amorphous InGaZnO4 (cooled at 3 K/ps), O atom (bonded to 1 In, 1 Ga and 2 Zn; 2.80 Å from the defect) at an O vacancy (charge 0; the missing O was bonded to 1 In, 1 Ga and 2 Zn; nearest metals Zn at 1.7 Å, Ga at 1.8 Å, Zn at 2.3 Å, In at 2.4 Å and Zn at 2.9 Å) by HSE06 on r²SCAN geometries (remark: such values missed their lab check; a learned potential made the glass) → ¹⁷O quadrupolar coupling constant C_Q -1.83 MHz